First-principles data

| Crystal | Symmetry | Functional | Volume per atom [Å³ per atom] |
|---|---|---|---|
| MnNiTe | F-43m, No. 216 | DFT-PBE | 18 |
| CrO6Ti2 | P42/mnm, No. 136 | DFT-PBE | 10 |